According to DFT (r2SCAN), RuSi [Pm-3m] (one-dimensional strain normal to (111), laterally clamped) (remark: past the first instability in r2SCAN) has an interatomic distance of the most elongated Ru-Si neighbor pair at 9% strain in tension of 2.750 Å, an interatomic distance of the most elongated Ru-Si neighbor pair at 12% strain in tension of 2.826 Å, an interatomic distance of the most elongated Ru-Si neighbor pair at 15% strain in tension of 2.901 Å, an interatomic distance of the most elongated Ru-Si neighbor pair at 18% strain in tension of 2.977 Å, an interatomic distance of the most elongated Ru-Si neighbor pair at 21% strain in tension of 3.053 Å and an interatomic distance of the most elongated Ru-Si neighbor pair at 24% strain in tension of 3.128 Å.